Computed values

At the r2SCAN+SOC level, In5S5Br (Pmn2_1) shows an intrinsic σ/τ at 900 K of 0.0019 ×10¹⁸ per Ω m s.

According to r2SCAN+SOC, CB electrons in Sm2O2(CN2) (P-3m1) has a (PF/τ)_max (300 K) of 15 ×10¹⁰ W/(m K² s), a (PF/τ)_max (600 K) of 33 ×10¹⁰ W/(m K² s) and a (PF/τ)_max (900 K) of 47 ×10¹⁰ W/(m K² s).